Simulation summary

Compound & Case & Functional & Remark & Total energy referenced to the AbA BcB-stacked structure (both at -2 V/nm) [meV per unit cell] & Total energy referenced to the AbA BcB-stacked structure (both at -1 V/nm) [meV per unit cell] & Total energy referenced to the AbA BcB-stacked structure (both at -0.4 V/nm) [meV per unit cell] & Total energy referenced to the AbA BcB-stacked structure (both at 0 V/nm) [meV per unit cell] & Total energy referenced to the AbA BcB-stacked structure (both at 0.4 V/nm) [meV per unit cell] & Total energy referenced to the AbA BcB-stacked structure (both at 1 V/nm) [meV per unit cell] \\
\hline
a parallel bilayer of WS2 on MoS2 midway between AbA BcB and AbA CaC stacking & sites lettered from the bottom, anions in capitals, strained to a common lattice, in an applied vertical field D/ε0, positive upward, atoms held fixed & r²SCAN+rVV10 & not checked against measurements & 14.15 & 13.92 & 13.78 & 13.68 & 13.58 & 13.44 \\
parallel-stacked bilayer WSe$_2$ at the midpoint of the sliding path from AbA BcB to AbA CaC & stacking read from the bottom up, capitals denote anions, perpendicular displacement field D/ε0, positive from bottom to top, ions clamped & rev-vdW-DF2 & not checked against measurements & 16.93 & 16.68 & 16.51 & 16.40 & 16.29 & 16.12 \\
bilayer of MoSSe (Se-Mo-S from the bottom) on MoSSe (S-Mo-Se from the bottom) midway between AbA BcB and AbA CaC stacking & stacking read from the bottom up, capitals denote anions, perpendicular displacement field D/ε0, positive from bottom to top, ions clamped & r²SCAN+rVV10 & not checked against measurements & 13.57 & 13.40 & 13.29 & 13.22 & 13.15 & 13.04 \\
bilayer of WSSe (Se-W-S from the bottom) on WSSe (S-W-Se from the bottom) midway between AbA BcB and AbA CaC stacking & stacking read from the bottom up, capitals denote anions, perpendicular displacement field D/ε0, positive from bottom to top, ions clamped & rev-vdW-DF2 & not checked against measurements & 14.79 & 14.60 & 14.49 & 14.41 & 14.33 & 14.21 \\